Calculated properties

compound	space group	case	theory	result	expt.
rhombohedral AlCuSSe	No. 160	(112̄0) in-plane biaxial strain of -2.25%	r²SCAN	energy relative to the unstrained cell 7.337 meV/atom; mean in-plane stress, positive in tension -2.695 GPa	-
orthorhombic tantalum pentoxide (Ta₂O₅)	No. 65	+1.5% [001] uniaxial strain	PBE	lattice constant a 3.865 Å; lattice constant b 13.13 Å; lattice constant c 3.948 Å; density 7.322 g/cm³; mean distance to the nearest neighbour 1.956 Å; shortest distance from Ta to its first shell of neighbours 1.913 Å	unstrained Ta2O5 (β (orthorhombic)): density 8.18 g/cm³ (296 K)